Computed values

Q: What does r2SCAN meta-GGA give for Y₃ScPt₁₂ (P4/mmm)?
A: The average volume of yttrium atoms by Bader partitioning is 12.1 Å³, the average volume of scandium atoms by Bader partitioning is 9.2 Å³ and the average volume of platinum atoms by Bader partitioning is 18.6 Å³.

Q: What does r²SCAN+rVV10 give for Fr₂LiNbS₄ (P1̄)?
A: The average volume of francium atoms by Bader partitioning is 42.8 Å³, the average volume of lithium atoms by Bader partitioning is 3.8 Å³, the average volume of niobium atoms by Bader partitioning is 14.4 Å³ and the average volume of sulfur atoms by Bader partitioning is 37.0 Å³.

Q: What does r2SCAN meta-GGA give for LaYS₂F₂ (P4mm)?
A: The average volume of lanthanum atoms by Bader partitioning is 18.1 Å³, the average volume of yttrium atoms by Bader partitioning is 13.6 Å³, the average volume of sulfur atoms by Bader partitioning is 25.3 Å³ and the average volume of fluorine atoms by Bader partitioning is 11.9 Å³.

Q: What does r2SCAN meta-GGA give for Sc₃Pd₂Si₃ (Cmcm)?
A: The average volume of scandium atoms by Bader partitioning is 11.3 Å³, the average volume of palladium atoms by Bader partitioning is 21.4 Å³ and the average volume of silicon atoms by Bader partitioning is 19.8 Å³.

Q: What does r²SCAN+rVV10 give for La₂IBr₅ (Pm)?
A: The average volume of lanthanum atoms by Bader partitioning is 21.0 Å³, the average volume of iodine atoms by Bader partitioning is 42.4 Å³ and the average volume of bromine atoms by Bader partitioning is 33.2 Å³.

Q: What does r²SCAN+rVV10 give for Rb2KBP2 (C2/c)?
A: The average volume of rubidium atoms by Bader partitioning is 29.5 Å³, the average volume of potassium atoms by Bader partitioning is 23.6 Å³, the average volume of boron atoms by Bader partitioning is 18.2 Å³ and the average volume of phosphorus atoms by Bader partitioning is 40.7 Å³.

Q: What does r2SCAN meta-GGA give for Hf₄Ru₃Rh (Pmmm)?
A: The average volume of hafnium atoms by Bader partitioning is 12.9 Å³, the average volume of ruthenium atoms by Bader partitioning is 21.0 Å³ and the average volume of rhodium atoms by Bader partitioning is 20.8 Å³.

Task: estimate the r2SCAN meta-GGA result for Ti₃AlB₄ (Pmmm).
Answer: average volume of titanium atoms by Bader partitioning 9.3 Å³, average volume of aluminum atoms by Bader partitioning 13.6 Å³ and average volume of boron atoms by Bader partitioning 10.2 Å³

Q: What does r2SCAN meta-GGA give for BaCaCuGe₃ (Fmmm)?
A: The average volume of barium atoms by Bader partitioning is 26.4 Å³, the average volume of calcium atoms by Bader partitioning is 15.8 Å³, the average volume of copper atoms by Bader partitioning is 20.6 Å³ and the average volume of germanium atoms by Bader partitioning is 27.6 Å³.

Task: estimate the r2SCAN meta-GGA result for V2Ru2Ga (Cmcm).
Answer: average volume of vanadium atoms by Bader partitioning 10.1 Å³, average volume of ruthenium atoms by Bader partitioning 17.2 Å³ and average volume of gallium atoms by Bader partitioning 12.4 Å³

Q: What does r2SCAN meta-GGA give for LaGd₂Mg₃Ir₂Pt (Amm2)?
A: The average volume of lanthanum atoms by Bader partitioning is 22.1 Å³, the average volume of gadolinium atoms by Bader partitioning is 18.6 Å³, the average volume of magnesium atoms by Bader partitioning is 7.1 Å³, the average volume of iridium atoms by Bader partitioning is 35.8 Å³ and the average volume of platinum atoms by Bader partitioning is 41.5 Å³.

Q: What does r2SCAN meta-GGA give for Zr₃Ni₂Ga₄ (C2/m)?
A: The average volume of zirconium atoms by Bader partitioning is 15.1 Å³, the average volume of nickel atoms by Bader partitioning is 14.9 Å³ and the average volume of gallium atoms by Bader partitioning is 18.5 Å³.